Simulation summary

Mo on the Co site at the Σ11 (113)[1-10] symmetric tilt grain boundary in fluorite CoSi2, 0.94 nm² per solute atom | DFT (r2SCAN) (remark: not checked against measurements; the fracture surfaces are metastable; the host has moments that may be an artifact) | free-surface minus interface segregation energy per solute atom (Rice-Wang, negative = embrittling), with the solute at its as-cleaved surface site 0.30 eV | change in work of separation per unit area (solute left in its as-cleaved position) 0.05 J/m2 | free-surface segregation energy ΔE_seg^FS in CoSi2, relative to the solute on a substitutional bulk site, with the solute where cleavage leaves it (negative = segregation favored) -1.45 eV
Sb solute at the Σ5(210)[001] STGB in fcc Cu, 0.86 nm² per solute atom | DFT (r2SCAN) (remark: only its sign was checked against measurements) | Rice-Wang embrittlement energy per solute atom, signed negative for embrittlers and positive for cohesion enhancers, solute at its lowest-energy site on either fracture surface -1.45 eV | ΔW_sep (solute at its lowest-energy fracture-surface site) -0.27 J/m2
Co at the Cu/TiN coincidence phase boundary with (111) planes facing each other and N-terminated TiN, solute coverage 1 atom per 0.66 nm², 4:3 coincidence cell, 30° rotation, TiN strained -2.4% and -2.4% | RPBE (remark: the same calculation in r2SCAN missed its lab check; an idealized interface, with no sites tried inside the TiN) | solute-induced change in the work of separation per solute atom in the Rice-Wang model, solute on the TiN side after fracture (negative = embrittling) -0.56 eV
Si solute at the Σ5(310)[001] STGB in fcc Rh, 0.91 nm² per solute atom | RPBE (remark: only its sign in r2SCAN was checked against measurements) | free-surface minus interface segregation energy per solute atom (Rice-Wang, negative = embrittling), with the solute at its as-cleaved surface site 0.29 eV
Ta at the coincidence interface of Mo(110) with N-terminated WC-type TaN(0001), one solute atom per 1.05 nm², matched at 15:14 surface cells, rotated by 0.4°, TaN strained by 1.4% and -0.7% | RPBE (remark: the same calculation in r2SCAN missed its lab check; an idealized interface, with no sites tried inside the TaN; the fracture surfaces are metastable) | Rice-Wang change in cleavage work per impurity atom (negative when embrittling), impurity left on the Mo side of the cleaved interface 0.47 eV
Ti at the coincidence-site interface formed by Ru(0001) and 3C-SiC(111) with Si termination, solute coverage 1 atom per 0.76 nm², 4:3 coincidence cell, 30° rotation, SiC strained 1.4% and 1.4% | RPBE (remark: the same calculation in r2SCAN missed its lab check; an idealized interface, with no sites tried inside the SiC; a lower, rearranged form on a fracture surface isn't counted; includes a transfer of charge that parted faces wouldn't have) | solute-induced change in the work of separation per solute atom in the Rice-Wang model, solute on the SiC side after fracture (negative = embrittling) 1.52 eV
interstitial C at the coincidence interface of C54 TiSi2(001) with bcc Ta(110), 1 solute atom per 1.18 nm², 6:15 surface cell match, 10.7° rotation, Ta strained by 1.6% and 0.2%, a < b < c setting | RPBE (remark: the same calculation in r2SCAN missed its lab check; an idealized interface, with no sites tried inside the Ta; the conductor would break within itself first) | Rice-Wang change in cleavage work per impurity atom (negative when embrittling), impurity left on the Ta side of the cleaved interface -0.24 eV
Al-site Mn at the [1-10] symmetric tilt Σ3 (112) grain boundary in CsCl-type RuAl, 0.87 nm² per solute atom | DFT (r2SCAN) (remark: not checked against measurements; the host has moments that may be an artifact) | Rice-Wang embrittlement energy per solute atom, signed negative for embrittlers and positive for cohesion enhancers, solute at its lowest-energy site on either fracture surface 0.04 eV | ΔW_sep (solute at its lowest-energy fracture-surface site) 0.01 J/m2 | fracture-surface segregation energy, lowest over the sites of both surfaces, relative to substitutional solute in bulk RuAl (negative = attractive) -0.07 eV
P at the Mo/TiN coincidence phase boundary, (110) plane of Mo against the Ti-terminated (111) plane of TiN, solute coverage 1 atom per 0.98 nm², 14:13 coincidence cell, 0.8° rotation, TiN strained 0.2% and -2.7% | DFT (PBEsol) (remark: the same calculation in r2SCAN missed its lab check; an idealized interface, with no sites tried inside the TiN) | Rice-Wang change in cleavage work per impurity atom (negative when embrittling), impurity left on the Mo side of the cleaved interface -1.30 eV
N at the coincidence interface between Rh(111) and bcc Ta(110), one impurity atom per 0.75 nm², near-coincidence match of 6:5 surface cells, in-plane rotation 19.5°, misfit accommodated by straining the tantalum -0.4% and -2.4% | DFT (r2SCAN) (remark: this method missed its lab check; an idealized interface, with no sites tried inside the Ta; the host has moments that may be an artifact; the conductor would break within itself first) | Rice-Wang change in cleavage work per impurity atom (negative when embrittling), impurity left on the Rh side of the cleaved interface 1.34 eV | Δ(2γ_int), solute on the Rh fracture surface 0.29 J/m2
Mo at the hcp Ru Σ7 (21-30)[0001] symmetric tilt GB, 0.61 nm² per solute atom | DFT (PBEsol) (remark: only its sign in r2SCAN was checked against measurements; the host has moments that may be an artifact) | Rice-Wang embrittlement energy per solute atom, signed negative for embrittlers and positive for cohesion enhancers, solute at its lowest-energy site on either fracture surface 0.03 eV
Ti at the Rh(111)‖3C-SiC(111) coincidence interface, SiC being Si-terminated, solute coverage 1 atom per 0.75 nm², 4:3 coincidence cell, 30° rotation, SiC strained 0.7% and 0.7% | DFT (r2SCAN) (remark: this method missed its lab check; an idealized interface, with no sites tried inside the SiC; the conductor would break within itself first) | Rice-Wang change in cleavage work per impurity atom (negative when embrittling), impurity left on the Rh side of the cleaved interface -0.31 eV | Δ(2γ_int), solute on the Rh fracture surface -0.07 J/m2
F-doped Σ3 (111)[1-10] symmetric tilt grain boundary of fcc Ir, 0.77 nm² per solute atom | DFT (r2SCAN) (remark: only its sign was checked against measurements) | free-surface minus interface segregation energy per solute atom (Rice-Wang, negative = embrittling), with the solute at its as-cleaved surface site -2.55 eV | change in work of separation per unit area (solute left in its as-cleaved position) -0.53 J/m2
interstitial O at the coincidence interface of Si-terminated CoSi2(111) with bcc Ta(110), one impurity atom per 1.22 nm², near-coincidence match of 5:8 surface cells, in-plane rotation 24.7°, misfit accommodated by straining the tantalum 0.5% and -1.5% | DFT (PBEsol) (remark: the same calculation in r2SCAN missed its lab check; an idealized interface, with no sites tried inside the Ta; the conductor would break within itself first) | Rice-Wang change in cleavage work per impurity atom (negative when embrittling), impurity left on the Ta side of the cleaved interface -1.33 eV
interstitial F at the coincidence interface of NiAl(110) with Ru(0001), one solute atom per 0.93 nm², matched at 8:15 surface cells, rotated by 30°, Ru strained by -0.2% and -2.2% | RPBE (remark: the same calculation in r2SCAN missed its lab check; an idealized interface, with no sites tried inside the Ru; the conductor would break within itself first) | Rice-Wang change in cleavage work per impurity atom (negative when embrittling), impurity left on the Ru side of the cleaved interface -2.26 eV
interstitial H at the coincidence interface of Si-terminated CoSi2(111) with N-terminated wurtzite AlN(000-1), one solute atom per 1.10 nm², matched at 9:13 surface cells, rotated by 13.9°, AlN strained by 0.7% and 0.7% | DFT (PBEsol) (remark: the same calculation in r2SCAN missed its lab check; an idealized interface, with no sites tried inside the AlN; the conductor would break within itself first; includes a transfer of charge that parted faces wouldn't have) | solute-induced change in the work of separation per solute atom in the Rice-Wang model, solute on the AlN side after fracture (negative = embrittling) -2.32 eV